Computed values

According to PBEsol, the Zn4Au5Ge(101) surface (P4/mmm) (film 6.3 angstroms in thickness) has a work function φ of 4.61 eV.
At the EV93 level, the Nb6Ti2Zr(100) surface (C2/m) (film 9.6 angstroms in thickness) shows a work function φ of 3.08 eV.
At the HSEsol level, the Cu5Rh2(001) surface (C2/c) (film 10.0 angstroms in thickness) shows a work function φ of 4.41 eV.
At the vdW-DF-cx level, the Sn6Cu5Au(11-20) surface (R-3) (film 3.6 angstroms in thickness) shows a work function φ of 4.21 eV.